First-principles data

| formula | symmetry | system | functional | electronic density of states near the Fermi level (within about 0.4 eV) [states/eV per atom] |
|---|---|---|---|---|
| trigonal Zr2TaNbTe8 | P-3m1 | V_Te^× center (site 3 of 4), simulation box of 36 atoms | optB88-vdW | 0.583 |